{"formula": "cubic W", "sg": "Im-3m", "case": "random distribution of Zr on the W sublattice, 3.0 defects per 100 lattice sites", "xc": "DFT-PBEsol", "N(EF) [states/(eV atom)]": 0.42}